DFT results

An In atom (bonded to 6 O at 2.07 to 2.35 Å) in a-InGaZnO4 obtained at a quenching rate of 270 K ps⁻¹ (sample 1, generated by quenching, no defect introduced) was studied in HSE06 on r2SCAN geometries (remark: such values missed their lab check, which had only other elements; a learned potential made the glass), where its quadrupole coupling C_Q of ¹¹⁵In equals -315 MHz.